Computed values

Al-terminated θ-CuAl2(001)/Ta-terminated TaN(0001) (WC type) coincidence interface with Ni on the Cu site, one solute per 1.08 nm² of interface, lattice-matched at 3:15 surface cells with a 15° twist, mismatch strain of 0.1% and -3.7% taken up by TaN; RPBE (remark: not checked against measurements; an idealized interface, with no sites tried inside the TaN); solute binding energy at the most stable site relative to a substitutional site in bulk CuAl2, negative if bound -0.19 eV
substitutional Mg at the Cu site of the coincident-site heterointerface between Al-terminated θ-phase CuAl2(001) and a two-layer graphene stack, 1 solute atom/1.08 nm², supercell matching 3:20 surface cells, rotation θ = 15°, ε(graphene) = 3.5%, -0.4%; RPBE+D4 (remark: not checked against measurements; an idealized interface, with no sites tried inside the graphene; its dispersion energy is unsure; its electronic state is unsure; the solute relaxes over 1 Å off that site); solute binding energy at the most stable site relative to a substitutional site in bulk CuAl2, negative if bound -0.65 eV